When a neutral vacant Sc site (Va_Sc) (site 1 of 2) in InN5Sc4 [R-3m] (30-atom host supercell) is calculated with PBE0, the calculated largest eigenvalue gap in the neighborhood of the Fermi level is 2.007 eV and the calculated occupied-unoccupied gap is 0.000 eV.

We ran HSE06 on As2CoMo (10-10) [P63/mmc] (8.9 Å thick film) (remark: doubtful: it includes the strain energy of another functional's geometry) and found that its surface formation energy is 1.85 J/m2.